- Na4I3Cl (space group Pm-3m): DFT-PBE V/N 32.3 Å3/atom